formula, symmetry, functional, modulus of the zinc nuclear quadrupole coupling e²Qq/h [MHz], highest Zn NQR frequency [MHz], zz component of the Ge electric-field-gradient tensor in its principal axis system [×10²¹ V/m²], η of the EFG at Ge, modulus of the germanium nuclear quadrupole coupling e²Qq/h [MHz], highest Ge NQR frequency [MHz]
nickel zinc germanide Ni2ZnGe, "P4/mmm, no. 123", r²SCAN, 8.51, 2.55, 3.03, 0.00, 14.4, 2.39